Q: What does DFT-PBE give for Ge3 In4 O14 Si1 [R3̄m]?
A: The computed VBM–CBM gap is 1.15 eV.

Q: What does AM05 give for Ag2 Cu3 Ni1 Sn2 [Pm]?
A: The computed VBM–CBM gap is 0.00 eV.

Q: What does DFT-HSE06 give for HfSiSe (hafnium silicon selenide) [P4/nmm]?
A: The computed VBM–CBM gap is 0.00 eV.

Q: What does HSEsol give for SnWS2Se2 [P3m1]?
A: The computed VBM–CBM gap is 0.00 eV.

Task: estimate the DFT (LDA) result for As1 Ga1 In1 Sb1 [R3m] (+2% biaxial strain parallel to (0001)).
Answer: computed VBM–CBM gap 0.00 eV

Task: estimate the HSE06@PBE result for Au1 O6 Sb1 Zn3 [R3̄c].
Answer: computed VBM–CBM gap 1.07 eV

Task: estimate the DFT-PBE result for O6 Ru1 Sn1 Sr2 [Fm3̄m].
Answer: computed VBM–CBM gap 0.00 eV

Task: estimate the DFT-HSE06 result for Cd2 Se1 Te1 [R3̄m].
Answer: computed VBM–CBM gap 0.00 eV

Q: What does DFT-HSE06 give for Ge1 Si7 [P3m1]?
A: The computed VBM–CBM gap is 1.04 eV.

Task: estimate the GFN1-xTB (tight binding) result for SiGe [P3m1] (-3% biaxial strain in the (11-20) plane).
Answer: computed VBM–CBM gap 0.00 eV
In experiments on Si0.5Ge0.5 (alloy, amorphous), the optical gap is 1.45 eV (film, hydrogenated a-Si,Ge:H, about 50 at.% Ge, glow discharge, Tauc plot).

Q: What does DFT-PBEsol give for ScAlN2 [C2/m] (+1% biaxial strain in the (001) plane)?
A: The computed VBM–CBM gap is 0.62 eV.

Q: What does DFT-PBE give for α-lead fluoride?
A: The computed VBM–CBM gap is 4.42 eV.
When PbF2 (cubic, Fm-3m) is measured, the band gap is 5.0 eV.